At the DFT (r2SCAN) level, a neutral Lu monovacancy (V_Lu) in LuRhSn (P31m, No. 157) (27-atom host supercell) shows an avg. 1NN radial relaxation around the defect (+ outward, − inward) of -0.044 Å and a max. displacement of host atoms of 0.395 Å. According to DFT (r2SCAN), a neutral Ca vacancy (next to 3 Ca, 1 La and 12 Ni) in Ca3LaNi8 (R3m) (36-atom cell) has an avg. 1NN radial relaxation around the defect (+ outward, − inward) of -0.046 Å and a max. displacement of host atoms of 0.669 Å. At the DFT (r2SCAN) level, a neutral Sb antisite on the As site (Sb_As) (site 3 of 3) in As5Ga7Sb2 (Imm2, No. 44) (28-atom host supercell) shows an avg. 1NN radial relaxation around the defect (+ outward, − inward) of 0.127 Å and a max. displacement of host atoms of 0.145 Å. According to DFT (r2SCAN), a neutral Ir vacancy in RuIrNi2Al4 (R-3m) (32-atom cell) has an avg. 1NN radial relaxation around the defect (+ outward, − inward) of -0.074 Å and a max. displacement of host atoms of 0.074 Å. At the DFT (r2SCAN) level, a neutral Hf monovacancy (V_Hf) (site 2 of 2) in AlC3Hf2Ta (R3m, No. 160) (28-atom host supercell) shows an avg. 1NN radial relaxation around the defect (+ outward, − inward) of 0.099 Å and a max. displacement of host atoms of 0.121 Å. According to DFT (r2SCAN), a neutral Sn antisite on the Mg site (Sn_Mg) in MgSn5 (P-62m, No. 189) (36-atom host supercell) has an avg. 1NN radial relaxation around the defect (+ outward, − inward) of 0.052 Å and a max. displacement of host atoms of 0.058 Å. According to DFT (r2SCAN), a neutral As monovacancy (V_As) (site 2 of 2) in seligmannite AsCuPbS3 (24-atom host supercell) has an avg. 1NN radial relaxation around the defect (+ outward, − inward) of 0.187 Å and a max. displacement of host atoms of 0.560 Å. At the DFT (r2SCAN) level, a neutral Hf antisite on the Nb site (Hf_Nb) (site 2 of 3) in AlC4HfNb6 (P-6m2, No. 187) (48-atom host supercell) shows an avg. 1NN radial relaxation around the defect (+ outward, − inward) of 0.019 Å and a max. displacement of host atoms of 0.046 Å. According to DFT (r2SCAN), a neutral C vacancy (next to 6 Hf) in Hf3ZrC2N2 (R3m) (32-atom cell) has an avg. 1NN radial relaxation around the defect (+ outward, − inward) of 0.054 Å and a max. displacement of host atoms of 0.056 Å. According to DFT (r2SCAN), a neutral Hf antisite on the vanadium site (Hf_V) (site 1 of 2) in C4HfV3 (R-3m, No. 166) (32-atom host supercell) has an avg. 1NN radial relaxation around the defect (+ outward, − inward) of 0.086 Å and a max. displacement of host atoms of 0.113 Å. At the DFT (r2SCAN) level, a neutral Sn antisite on the Ga site (Sn_Ga) in C2GaSnZr4 (P-6m2, No. 187) (32-atom host supercell) (remark: doubtful: the result may have an error that comes from the set-up or the analysis) shows an avg. 1NN radial relaxation around the defect (+ outward, − inward) of 0.021 Å. According to DFT (r2SCAN), a neutral Ge antisite on the Pd site (Ge_Pd) (14-fold site) in Ge2La2Pd5 (P4/mmm, No. 123) (36-atom host supercell) has an avg. 1NN radial relaxation around the defect (+ outward, − inward) of 0.008 Å and a max. displacement of host atoms of 0.085 Å. At the DFT (r2SCAN) level, a neutral Mg monovacancy (V_Mg) in BMg2Pt6 (Fm-3m, No. 225) (36-atom host supercell) shows an avg. 1NN radial relaxation around the defect (+ outward, − inward) of -0.014 Å and a max. displacement of host atoms of 0.034 Å. According to DFT (r2SCAN), a neutral Cr monovacancy (V_Cr) in Cr2Ir (Fd-3m, No. 227) (24-atom host supercell) has an avg. 1NN radial relaxation around the defect (+ outward, − inward) of -0.116 Å and a max. displacement of host atoms of 0.118 Å. According to DFT (r2SCAN), a neutral Co monovacancy (V_Co) (site 2 of 2) in Al4Co3Cu (P4/mmm, No. 123) (32-atom host supercell) has an avg. 1NN radial relaxation around the defect (+ outward, − inward) of -0.053 Å and a max. displacement of host atoms of 0.056 Å. According to DFT (r2SCAN), a neutral Pd monovacancy (V_Pd) (9-fold site) in Al6CaPd4 (P-6m2, No. 187) (33-atom host supercell) has an avg. 1NN radial relaxation around the defect (+ outward, − inward) of -0.067 Å and a max. displacement of host atoms of 0.114 Å.